DFT results

r2SCAN meta-GGA gives Ca<sub>2</sub>Au<sub>3</sub>Zn intermetallic in Pmm2 a width of hyperbolic range of 0.74 eV and a mean interband ε2 from 800 to 2500 nm of 18. r2SCAN meta-GGA predicts that CaMg<sub>2</sub>Pd intermetallic in Cmcm has a width of hyperbolic range of 0.00 eV and a mean interband ε2 from 800 to 2500 nm of 33. r2SCAN meta-GGA predicts that Ir<sub>5</sub>PtAl<sub>6</sub> intermetallic in Cmmm has a width of hyperbolic range of 0.00 eV and a mean interband ε2 from 800 to 2500 nm of 21. r2SCAN meta-GGA gives HfTi5Zn4 in P4/mmm a width of hyperbolic range of 0.00 eV and a mean interband ε2 from 800 to 2500 nm of 37. r2SCAN meta-GGA predicts that BaAu<sub>2</sub>ZnSn intermetallic in I-4m2 has a width of hyperbolic range of 0.00 eV and a mean interband ε2 from 800 to 2500 nm of 33. r2SCAN meta-GGA gives La<sub>2</sub>In intermetallic in Cmcm a width of hyperbolic range of 0.00 eV and a mean interband ε2 from 800 to 2500 nm of 47. r2SCAN meta-GGA predicts that La2Rh3AuGa4 in P-4m2 has a width of hyperbolic range of 0.00 eV and a mean interband ε2 from 800 to 2500 nm of 36. r2SCAN meta-GGA gives ordered Mg<sub>2</sub>RuGe<sub>0.5</sub>Si<sub>0.5</sub> in P-6m2 a width of hyperbolic range of 0.00 eV and a mean interband ε2 from 800 to 2500 nm of 15. r2SCAN meta-GGA gives the barium platinum silicide BaPtSi in P2<sub>1</sub>/c a width of hyperbolic range of 0.00 eV and a mean interband ε2 from 800 to 2500 nm of 24. r2SCAN meta-GGA gives CaIrAl<sub>2</sub> intermetallic in Cmcm a width of hyperbolic range of 0.00 eV and a mean interband ε2 from 800 to 2500 nm of 28. r2SCAN meta-GGA predicts that Y<sub>3</sub>In<sub>11</sub> intermetallic in Immm has a width of hyperbolic range of 0.00 eV and a mean interband ε2 from 800 to 2500 nm of 64. r2SCAN meta-GGA gives Mg<sub>4</sub>Pt<sub>2</sub>Au intermetallic in R-3m a width of hyperbolic range of 0.00 eV and a mean interband ε2 from 800 to 2500 nm of 36. r2SCAN meta-GGA gives Sr<sub>2</sub>Au<sub>3</sub>Sn<sub>6</sub> intermetallic in P-62m a width of hyperbolic range of 0.00 eV and a mean interband ε2 from 800 to 2500 nm of 41. r2SCAN meta-GGA predicts that CaLaPdGa intermetallic in Amm2 has a width of hyperbolic range of 0.00 eV and a mean interband ε2 from 800 to 2500 nm of 39. r2SCAN+rVV10 gives Pt2SbTe2 in P63/mmc a width of hyperbolic range of 0.00 eV and a mean interband ε2 from 800 to 2500 nm of 44. r2SCAN meta-GGA gives the thallium strontium aluminum oxide TlSr<sub>4</sub>Al<sub>2</sub>O<sub>9</sub> in I4/mmm a width of hyperbolic range of 0.58 eV and a mean interband ε2 from 800 to 2500 nm of 0.96. r2SCAN meta-GGA gives Mg<sub>5</sub>AgGa<sub>2</sub> intermetallic in Pbam a width of hyperbolic range of 0.00 eV and a mean interband ε2 from 800 to 2500 nm of 63. r2SCAN meta-GGA gives TiNbMnRh intermetallic in P4mm a width of hyperbolic range of 0.00 eV and a mean interband ε2 from 800 to 2500 nm of 48. r2SCAN meta-GGA predicts that La<sub>2</sub>PdAuZn<sub>4</sub> intermetallic in Amm2 has a width of hyperbolic range of 0.00 eV and a mean interband ε2 from 800 to 2500 nm of 38. r2SCAN meta-GGA predicts that La2RhAgZn4 in Amm2 has a width of hyperbolic range of 0.00 eV and a mean interband ε2 from 800 to 2500 nm of 38. r2SCAN meta-GGA gives YAu<sub>6</sub>Sn intermetallic in C2/m a width of hyperbolic range of 0.00 eV and a mean interband ε2 from 800 to 2500 nm of 62. r2SCAN meta-GGA gives CuAg<sub>2</sub>ZnGa intermetallic in Imm2 a width of hyperbolic range of 0.00 eV and a mean interband ε2 from 800 to 2500 nm of 33. r2SCAN meta-GGA gives YNiIn2 in Cmcm a width of hyperbolic range of 0.00 eV and a mean interband ε2 from 800 to 2500 nm of 28. r2SCAN meta-GGA predicts that Rh<sub>2</sub>YbSiP in I4mm has a width of hyperbolic range of 0.00 eV and a mean interband ε2 from 800 to 2500 nm of 37.